DFT results

vanadium tungsten molybdenum silicide (VW$_{2}$MoSi$_{8}$) (Pmmm) by PET-OMat-S (machine-learned potential) (remark: without LO-TO splitting) → highest-frequency Γ mode without LO–TO splitting 447 cm-1
MgTiF6 (Fm-3m) by DFT-PBEsol (remark: without LO-TO splitting) → highest-frequency Γ mode without LO–TO splitting 665 cm-1